Simulation summary

intermetallic Cu₅GaAl₂ in I4/mmm, No. 139 by N12 → N(E) within ~0.2 eV of EF 0.205 states/eV per atom
LiNbO3-type zinc metagermanate, Rh_{Zn}, on 1 of 8 sublattice sites by DFT (PBEsol) → substitution energy E_sub 3.2 eV
In2S in R-3m, neutral In vacancy (3-fold site), 24-atom cell by HSE06 hybrid DFT → N(E) within ~0.4 eV of EF 0.275 states/eV per atom
Sc6C2Bi3 in I4/mmm, (101) surface, 8.7 Å film by DFT (PBEsol) → work function Φ 3.3 eV
LaIrAl3, (100) film, about 9 Å thick, with Ge for the outermost Al by HISS+SOC (remark: doubtful) → N(E) within ~0.2 eV of EF 0.453 states/eV per atom
intermetallic Ru₃Rh₄Co₇ in P3m1, No. 156, Cu_{Rh} (site 4 of 4), with 25% copper by DFT (PBEsol) → N(E) within ~0.4 eV of EF 1.118 states/eV per atom, spin polarization around the Fermi energy -13.52 %, M_tot per cell 10.94 μB, maximum atom-resolved spin moment 1.728 μB
Bi₂AgO₃F in P2₁/m, No. 11, Ca_{Ag}, on 1 of 4 sublattice sites by SCAN+rVV10 (remark: doubtful: it includes the strain energy of another functional's geometry) → substitution energy E_sub -4.0 eV
Pd20Te7 in R-3, Ni substituting for Pd (site 3 of 4), 1 in 20 by MACE-MPA-0 (machine-learned potential) → substitution energy E_sub 0.6 eV